At the r2SCAN+rVV10//rev-vdW-DF2 level, breakdown of Mo(CO)(NO) already adsorbed on molybdenum (111) into Mo(CO)* and NO* (remark: the same calculation in rev-vdW-DF2 missed its lab check; only an estimate, as no saddle converged) shows an activation energy from the adsorbed reactant of 0.62 eV.

At the rev-vdW-DF2 level, H atom transfer from adsorbed CH₃NH to the Si-terminated CoSi₂(111) surface, leaving CH₂NH* (remark: this method missed its lab check) shows an activation energy from the adsorbed reactant of 1.41 eV.

According to r2SCAN+rVV10//rev-vdW-DF2, the reaction N2* → 2 N* on Si-terminated C49-TiSi2(021) (axes a < c < b) (remark: the same calculation in rev-vdW-DF2 missed its lab check) has an activation energy from the adsorbed reactant of 0.12 eV and an energy of the activated complex relative to the reactant in the gas phase of -0.24 eV.

At the r2SCAN+rVV10//rev-vdW-DF2 level, AlH₂* dissociation to AlH* + H* at the (110) surface of tungsten (remark: the same calculation in rev-vdW-DF2 missed its lab check) shows an activation energy from the adsorbed reactant of 0.07 eV.

According to RPBE//rev-vdW-DF2, the reaction Cu(hfac)2* → Cu(hfac)* + hfac* on Al-terminated θ-CuAl2(001) precovered with 2.7 C2H5 per nm² (1.83 nm² cell, hfac: hexafluoroacetylacetonate) (remark: the surface itself rearranges; it may split as it lands; DFT didn't follow the whole path) has an activation energy from the adsorbed reactant of 0.26 eV.

At the RPBE//rev-vdW-DF2 level, the reaction RuO(MeCp)* → RuO* + (MeCp)* on Ru(0001) (remark: DFT didn't follow the whole path) shows an activation energy from the adsorbed reactant of 1.94 eV.

According to RPBE//rev-vdW-DF2, bond scission in Mo(NH)(CO)₂* to give Mo(CO)₂* and NH* on a β-Mo₂N(001) slab terminated by Mo and N atoms has an activation energy from the adsorbed reactant of 0.74 eV.

According to rev-vdW-DF2, the reaction CoO(iPr-amd)* → CoO* + iPr-amd* on Co(0001) (iPr-amd: N,N'-diisopropylacetamidinate) (remark: this method missed its lab check) has an activation energy from the adsorbed reactant of 0.93 eV.

According to RPBE//rev-vdW-DF2, dissociation of adsorbed CH₃C(CH₂)(CH₃)N into CH₃C(CH₂)CH₃* and N* on Si-terminated t-MoSi₂(112) (tetragonal) (remark: the surface itself rearranges) has an activation energy from the adsorbed reactant of 0.57 eV.

At the r2SCAN+rVV10//rev-vdW-DF2 level, the reaction AlH(CH3CH(CH3)O)* → AlH* + CH3CH(CH3)O* on Al-terminated Al3Ti(110) (remark: the same calculation in rev-vdW-DF2 missed its lab check; the saddle has no imaginary mode on a rigid slab) shows an activation energy from the adsorbed reactant of 0.59 eV.

At the RPBE//rev-vdW-DF2 level, the reaction CH3CHC* → CH2CHC* + H* on Ni/Si-terminated NiSi(111) shows an activation energy from the adsorbed reactant of 1.28 eV.

According to rev-vdW-DF2, O atom transfer from adsorbed RuO₃ to the Al-terminated RuAl(100) surface, leaving RuO₂* (remark: this method missed its lab check) has an activation energy from the adsorbed reactant of 0.32 eV and an energy of the activated complex relative to the reactant in the gas phase of -6.26 eV.

According to rev-vdW-DF2, the surface reaction cyclo[CCHCH(O)CHCHCH](ads) → cyclo[CCCH(O)CHCHCH](ads) + H(ads) on Rh(211) (remark: this method missed its lab check) has an activation energy from the adsorbed reactant of 0.27 eV.

According to optB88-vdW//rev-vdW-DF2, the reaction AlH2(CH3CH(CH3)O)* → AlH(CH3CH(CH3)O)* + H* on Al-terminated γ-TiAl(110) (remark: the same calculation in rev-vdW-DF2 missed its lab check; the saddle has no imaginary mode on a rigid slab) has an activation energy from the adsorbed reactant of 0.08 eV and an energy of the activated complex relative to the reactant in the gas phase of -2.31 eV.

According to r2SCAN+rVV10//rev-vdW-DF2, the reaction Al(C2H5)(Cp)* → Al(C2H5)* + (Cp)* on Al/Ir-terminated IrAl(110) (remark: the same calculation in rev-vdW-DF2 missed its lab check; the barrier may be too low, as DFT didn't follow the whole path) has an activation energy from the adsorbed reactant of 1.40 eV.

At the optB88-vdW//rev-vdW-DF2 level, breakdown of Al(CH₃)Cl already adsorbed on nickel (111) into AlCl* and CH₃* (remark: the same calculation in rev-vdW-DF2 missed its lab check) shows an activation energy from the adsorbed reactant of 0.40 eV.

At the rev-vdW-DF2 level, the reaction Al(CH3CH(CH2)CH3)(iPr-amd)* → Al(CH3CH(CH2)CH3)* + iPr-amd* on Al/Ni-terminated NiAl(110) (iPr-amd: N,N'-diisopropylacetamidinate) (remark: this method missed its lab check; the saddle has no imaginary mode on a rigid slab; DFT didn't follow the whole path) shows an activation energy from the adsorbed reactant of 0.88 eV.

According to rev-vdW-DF2, the dissociation step AlH₂(N(CH₃)₃)(ad) → AlH₂(ad) + N(CH₃)₃(ad) on the Ir(111) slab (remark: this method missed its lab check) has an activation energy from the adsorbed reactant of 1.49 eV.

At the r2SCAN+rVV10//rev-vdW-DF2 level, the reaction AlH(iPr-amd)* → Al(iPr-amd)* + H* on Cu(111) (iPr-amd: N,N'-diisopropylacetamidinate) (remark: the same calculation in rev-vdW-DF2 missed its lab check) shows an activation energy from the adsorbed reactant of 0.09 eV.

At the RPBE//rev-vdW-DF2 level, CH₃CH₂CHCH(ads) → CH₃CHCHCH(ads) + H(ads) on Si-terminated PtSi(011) (axes b < a < c) shows an activation energy from the adsorbed reactant of 0.89 eV.

At the optB88-vdW//rev-vdW-DF2 level, the surface reaction NH(ads) → H(ads) + N(ads) on Si-terminated NiSi₂(111) (remark: the same calculation in rev-vdW-DF2 missed its lab check) shows an activation energy from the adsorbed reactant of 1.23 eV.

At the RPBE//rev-vdW-DF2 level, the reaction SiClF3* → SiF3* + Cl* on Ni-terminated δ-Ni2Si(100) (axes b < a < c) (remark: the reactant is unbound in this method, so this means little) shows an activation energy from the adsorbed reactant of 0.51 eV.

According to optB88-vdW//rev-vdW-DF2, the reaction Ta(NH2)F* → Ta(HF)(NH)* on N-terminated ε-TaN(10-11) (remark: the same calculation in rev-vdW-DF2 missed its lab check) has an activation energy from the adsorbed reactant of 2.55 eV.

According to r2SCAN+rVV10//rev-vdW-DF2, CHCCHCC* → CHCC* + CHC* on Al/Co-terminated CoAl(110) (remark: the same calculation in rev-vdW-DF2 missed its lab check; the slab's lower magnetic state isn't used) has an activation energy from the adsorbed reactant of 1.66 eV.

According to rev-vdW-DF2, release of N,N'-dimethylacetamidinate from adsorbed Al(Me-amd)Cl₂ as Me-amd*, leaving AlCl₂*, on Al/Rh-terminated RhAl(110) (Me-amd: N,N'-dimethylacetamidinate) (remark: this method missed its lab check; the top lies below the separated reactants or products) has an activation energy from the adsorbed reactant of 0.16 eV and an energy of the activated complex relative to the reactant in the gas phase of -1.66 eV.

At the RPBE//rev-vdW-DF2 level, the reaction CpH* → (Cp)* + H* on N/Ti-terminated TiN(100) (remark: the reactant is unbound in this method, so this means little) shows an activation energy from the adsorbed reactant of 0.69 eV.

At the r2SCAN+rVV10//rev-vdW-DF2 level, WO(OH)* dissociation to WO* + OH* on Si-terminated WSi₂(112) (tetragonal phase) (remark: the same calculation in rev-vdW-DF2 missed its lab check) shows an activation energy from the adsorbed reactant of 0.54 eV.

According to RPBE//rev-vdW-DF2, the reaction CH3N(CH2)CH2CH2N(CH3)CH3* → CH3N(CH2)CH2CHN(CH3)CH3* + H* on Co/Si-terminated CoSi(100) has an activation energy from the adsorbed reactant of 1.03 eV.

At the optB88-vdW//rev-vdW-DF2 level, AlH(CH₃)₂I* → AlH(CH₃)I* + CH₃* on Al/Sc-terminated Al₃Sc(111) (remark: the same calculation in rev-vdW-DF2 missed its lab check; only an estimate, as no saddle converged; further bonds break past the saddle) shows an activation energy from the adsorbed reactant of 1.03 eV.

According to r2SCAN+rVV10//rev-vdW-DF2, the reaction SiH3I* → SiH3* + I* on Si-terminated ZrSi2(021) (axes c < a < b) (remark: the same calculation in rev-vdW-DF2 missed its lab check) has an activation energy from the adsorbed reactant of 0.03 eV and an energy of the activated complex relative to the reactant in the gas phase of -0.54 eV.